Computed values

* Ir3SnO8 [P2/m], neutral H(i) center, cell size N_atoms = 24: DFT-PBE electronic DOS in a window of about ±0.4 eV centered on the Fermi energy 0.363 states/eV per atom
* lithium hydroxide, neutral Vac(Li) center in a sheet, cell size N_atoms = 24: SCAN work function φ 5.15 eV